Simulation summary

rhombohedral V2GaB (space group R3m) by r2SCAN -> unit-cell edge length a 2.958 Å, unit cell dimension c 19.61 Å, density 6.117 g cm⁻³, mean nearest-neighbour (NN) spacing 2.226 Å, average distance from B to its 6 nearest neighbors 2.070 Å
MAX-phase Mo2GaC by r2SCAN -> unit-cell edge length a 3.060 Å, unit cell dimension c 13.06 Å [experiment: a = 3.01, c = 13.18 Å (MAX phase)]
trigonal Hg5ZnS3Se3 (space group P3m1), I_Se defect (site 1 of 3), substituted fraction x = 1/9 by r2SCAN -> unit-cell edge length a 4.233 Å, unit cell dimension c 21.07 Å, mean dopant-site bond length (CN = 4) 3.107 Å, ΔV/V (per-atom volumes) 2.371 %
orthorhombic ordered Sr0.5Ca0.5Ga2O4 (space group Imm2) by HSE06 -> unit-cell edge length a 8.094 Å, lattice parameter b 9.132 Å, unit cell dimension c 5.160 Å
monoclinic CoPd4 (space group C2/m) by r2SCAN -> unit-cell edge length a 4.717 Å, lattice parameter b 2.724 Å, unit cell dimension c 11.20 Å, density 11.30 g cm⁻³, mean nearest-neighbour (NN) spacing 2.645 Å, average distance from Co to its 12 nearest neighbors 2.658 Å
orthorhombic MgYRh (space group Pnma) by r2SCAN -> unit-cell edge length a 7.057 Å, lattice parameter b 4.093 Å, unit cell dimension c 8.537 Å, density 5.821 g cm⁻³, mean nearest-neighbour (NN) spacing 2.782 Å, minimum distance between any two atoms 2.719 Å
CoNi6Cu (space group P4/mmm) by r2SCAN -> unit-cell edge length a 3.492 Å, unit cell dimension c 6.978 Å
trigonal TaNbCN (space group P3m1), Cl_N defect (site 3 of 3), substituted fraction x = 1/12 by r2SCAN -> unit-cell edge length a 3.037 Å, unit cell dimension c 16.68 Å, mean dopant-site bond length (CN = 6) 2.405 Å, ΔV/V (per-atom volumes) 2.091 %
1T-SiTe2 (space group P-3m1) by r2SCAN+D3(BJ) -> unit-cell edge length a 3.778 Å, unit cell dimension c 6.743 Å
trigonal W2CrSe4Te2 (space group P3m1) by r2SCAN+rVV10 (remark: not the ground state; doubtful) -> unit-cell edge length a 3.346 Å, unit cell dimension c 20.77 Å
Ti2Co3Sn2 (space group R3m) by PBEsol -> unit-cell edge length a 4.194 Å, unit cell dimension c 20.35 Å
tetragonal Ta4Cr (space group I4/m) by r2SCAN -> unit-cell edge length a 7.279 Å, unit cell dimension c 3.169 Å, density 15.34 g cm⁻³, mean nearest-neighbour (NN) spacing 2.690 Å, minimum distance between any two atoms 2.690 Å
orthorhombic BaMg2S3 (space group Immm) by HSE06 -> unit-cell edge length a 4.092 Å, lattice parameter b 5.203 Å, unit cell dimension c 12.98 Å
orthorhombic YCuO3 (space group Pnma), Ca_Y defect, substituted fraction x = 1/8 by r2SCAN -> unit-cell edge length a 5.643 Å, lattice parameter b 7.329 Å, unit cell dimension c 5.209 Å, mean dopant-site bond length (CN = 8) 2.464 Å, ΔV/V (per-atom volumes) -4.259 %
CaYIn6 (space group P4/mmm), Sr substituting for Y, 1 in 4 by r2SCAN -> unit-cell edge length a 4.676 Å, unit cell dimension c 9.323 Å, mean dopant-site bond length (CN = 12) 3.345 Å, ΔV/V (per-atom volumes) 1.559 %
NbRu2NiAl2 (space group Amm2) by r2SCAN -> unit-cell edge length a 3.121 Å, lattice parameter b 4.198 Å, unit cell dimension c 12.61 Å